First-principles data

The Na_Bi defect (site 2 of 2) in rhombohedral BaBiO3 (1 of 8 replaced) was studied in BEEF-vdW (remark: doubtful: it includes the strain energy of another functional's geometry), where its substitution energy equals 0.43 eV. a (11-20)-oriented Y2ScAlO6 surface (space group R-3, no. 148) (10.9 Å thick film) was studied in r2SCAN meta-GGA, where its surface energy equals 1.31 J/m2. Within r2SCAN meta-GGA, the neutral Va_Hf defect in ScHfAl4 (space group F-43m, no. 216) (48-site supercell) is found to have a mean outward shift of the defect site's first shell of neighbours of 0.021 Å and a largest shift of a host atom of 0.079 Å. Within r2SCAN meta-GGA, a (110)-oriented Ir2ZnGa surface (space group P4/mmm, no. 123) (12.7 Å thick film) is found to have a surface energy of 2.01 J/m2.